First-principles data

Compound & Case & Method & Remark & Result \\
\hline
SiH2CH3 adsorbed on Pt(111) & - & rev-vdW-DF2 & - & Bader net charge Q$_{ads}$ 0.59 e; adsorption-induced work function change at a coverage of one adsorbate per 1.29 nm² -0.31 eV; highest harmonic vibrational frequency of the adsorbate 3016 cm⁻¹ \\
dicobalt hexacarbonyl tert-butylacetylene adsorbed on Si(100)-(2×1), with one F on each dimer atom & coverage 0.42 per nm², intact & r2SCAN+rVV10 & - & sum of the net atomic Bader charges over the adsorbate 0.01 e; adsorption-induced vacuum level shift -0.56 eV \\
acetylacetone (enol) adsorbed on α-cristobalite SiO2(101) with 4.9 Cl per nm² & coverage 0.61 per nm², intact & r2SCAN+rVV10 & - & sum of the net atomic Bader charges over the adsorbate 0.00 e; adsorption-induced vacuum level shift -0.54 eV \\
F* on Al/Rh-terminated RhAl(110) bearing 15.8 Al* per nm² & 1.01 nm² cell & rev-vdW-DF2 & the surface itself rearranges & Bader net charge Q$_{ads}$ -0.89 e; adsorbate-induced work function change 0.65 eV; highest harmonic vibrational frequency of the adsorbate 581 cm⁻¹ \\
WOCl$_4$ on Si-terminated tetragonal WSi$_2$(112) in the presence of preadsorbed hydrogen (7.2 × 10¹⁴ atoms/cm²) & 1.24 nm² cell & rev-vdW-DF2 & the layer rearranges into a higher form than its reference, and a lower one may exist & Bader net charge Q$_{ads}$ -1.50 e; adsorbate-induced work function change 0.76 eV; highest harmonic vibrational frequency of the adsorbate 707 cm⁻¹ \\
SiMe3(NMe2) adsorbed on bare zinc-blende ZnS(110) & coverage 0.82 per nm², intact & r2SCAN+rVV10 & - & sum of the net atomic Bader charges over the adsorbate 0.09 e; adsorption-induced vacuum level shift -1.04 eV \\
adsorbed CHCCHC on Rh(100) & - & rev-vdW-DF2 & - & Bader net charge Q$_{ads}$ -0.65 e; adsorption-induced work function change at a coverage of one adsorbate per 1.16 nm² -0.41 eV; highest harmonic vibrational frequency of the adsorbate 3021 cm⁻¹ \\
SiHCl$_3$ on NbSi$_2$(10$\bar{1}$2) with Si termination and an Br precoverage of 6.5 per nm² & 1.53 nm² cell & rev-vdW-DF2 & the surface itself rearranges & Bader net charge Q$_{ads}$ -0.02 e; adsorbate-induced work function change 0.18 eV; highest harmonic vibrational frequency of the adsorbate 2245 cm⁻¹ \\
Si2Cl6 adsorbed on bare AlN(10-10) & coverage 1.08 per nm², intact & r2SCAN+rVV10 & at best metastable, as a reacted form is lower in r2SCAN+rVV10 & sum of the net atomic Bader charges over the adsorbate -0.14 e; adsorption-induced vacuum level shift -0.62 eV \\
SiMe2(NMe2)2 adsorbed on a free monolayer of WS2 & coverage 0.72 per nm², intact & r2SCAN+rVV10 & - & sum of the net atomic Bader charges over the adsorbate 0.01 e; adsorption-induced vacuum level shift -0.21 eV \\
CH$_3$ on Si-precovered (13.4 nm⁻²) Ni-terminated δ-Ni$_2$Si(100), b<a<c & 1.05 nm² cell & rev-vdW-DF2 & the surface itself rearranges & Bader net charge Q$_{ads}$ -0.64 e; adsorbate-induced work function change -0.35 eV; highest harmonic vibrational frequency of the adsorbate 3018 cm⁻¹ \\
CH3N(CH3)CH2C(CH2)O adsorbed on Ni/Si-terminated NiSi(010) (axes b < a < c) & - & rev-vdW-DF2 & - & Bader net charge Q$_{ads}$ -1.62 e; adsorption-induced work function change at a coverage of one adsorbate per 1.16 nm² -1.16 eV; highest harmonic vibrational frequency of the adsorbate 3074 cm⁻¹ \\
SiCl$_4$ on the Si-terminated CoSi$_2$(111) surface bearing 0.7 1,4-diisopropyl-1,4-diazabutadiene ligands per nm² & 1.49 nm² cell, iPr-dad: 1,4-diisopropyl-1,4-diazabutadiene & rev-vdW-DF2 & - & Bader net charge Q$_{ads}$ -0.06 e; adsorbate-induced work function change 0.07 eV; highest harmonic vibrational frequency of the adsorbate 584 cm⁻¹ \\
atomic N adsorbed on Ir(111) precovered with 1.9 (Cp) per nm² & 1.61 nm² cell & rev-vdW-DF2 & the layer has a lower arrangement that the search missed & Bader net charge Q$_{ads}$ -0.78 e; adsorbate-induced work function change 0.02 eV; highest harmonic vibrational frequency of the adsorbate 536 cm⁻¹ \\
RuO4 adsorbed on fluorinated anatase TiO2(101), with 5.2 terminal F and 5.2 bridging F per nm² & coverage 0.86 per nm², intact & r2SCAN+rVV10 & - & sum of the net atomic Bader charges over the adsorbate 0.01 e; adsorption-induced vacuum level shift -0.04 eV \\
N$_2$H$_4$ on Ru(10$\bar{1}$5) precovered with 1.8 ethylbenzene molecules per nm² & 1.69 nm² cell, PhEt: ethylbenzene & rev-vdW-DF2 & - & Bader net charge Q$_{ads}$ 0.11 e; adsorbate-induced work function change -0.47 eV; highest harmonic vibrational frequency of the adsorbate 3343 cm⁻¹ \\
Ni(CO)$_3$ adsorbed on silicon-terminated NiSi$_2$(111) after deposition of 15.6 at./nm² of silicon & 1.15 nm² cell & rev-vdW-DF2 & - & Bader net charge Q$_{ads}$ -0.29 e; adsorbate-induced work function change 0.32 eV; highest harmonic vibrational frequency of the adsorbate 2030 cm⁻¹ \\
MoHCp(CO)3 adsorbed on Mo(110) precovered with 9.1 CO per nm² & 1.75 nm² cell & rev-vdW-DF2 & - & Bader net charge Q$_{ads}$ -2.13 e; adsorbate-induced work function change -0.63 eV; highest harmonic vibrational frequency of the adsorbate 3163 cm⁻¹ \\
RhCl on Si-terminated MnP-type RhSi(011) (cell axes b < a < c) pre-covered with 7.6 Cl/nm² & 1.58 nm² cell & rev-vdW-DF2 & the surface itself rearranges; the layer rearranges into a higher form than its reference, and a lower one may exist & Bader net charge Q$_{ads}$ -0.86 e; adsorbate-induced work function change 0.02 eV; highest harmonic vibrational frequency of the adsorbate 345 cm⁻¹ \\
dicobalt hexacarbonyl tert-butylacetylene adsorbed on hydroxylated monoclinic HfO2(-111), with 2.3 terminal OH, 2.3 bridging OH and 2.3 H2O per nm² & coverage 0.76 per nm², intact & r2SCAN+rVV10 & - & sum of the net atomic Bader charges over the adsorbate -0.02 e; adsorption-induced vacuum level shift 0.02 eV \\
Zr(CH3O) adsorbed on Al-terminated D023-ZrAl3(110) & - & rev-vdW-DF2 & - & Bader net charge Q$_{ads}$ 0.72 e; adsorption-induced work function change at a coverage of one adsorbate per 1.47 nm² -0.21 eV; highest harmonic vibrational frequency of the adsorbate 2978 cm⁻¹ \\
CH$_3$NCH$_2$ on Al-terminated θ-CuAl$_2$(001) with 13.7 preadsorbed O atoms per nm² & 1.46 nm² cell & rev-vdW-DF2 & the surface itself rearranges; the layer has a lower arrangement that the search missed; may include a further rebuilding of the surface & Bader net charge Q$_{ads}$ -1.56 e; adsorbate-induced work function change -0.40 eV; highest harmonic vibrational frequency of the adsorbate 3004 cm⁻¹ \\
CH$_3$C(CH$_3$)CH$_3$/RuAl(110) with mixed Al/Ru termination & - & rev-vdW-DF2 & some starts fell apart, so it may be short-lived & Bader net charge Q$_{ads}$ -0.18 e; adsorption-induced work function change at a coverage of one adsorbate per 1.01 nm² -0.84 eV; highest harmonic vibrational frequency of the adsorbate 3033 cm⁻¹ \\
Ti(N(CH3)2)2Cl adsorbed on Si/Ti-terminated Ti5Si3(0001) & - & rev-vdW-DF2 & the program warned about an electronic state & Bader net charge Q$_{ads}$ -0.39 e; adsorption-induced work function change at a coverage of one adsorbate per 1.44 nm² -0.58 eV; highest harmonic vibrational frequency of the adsorbate 3018 cm⁻¹ \\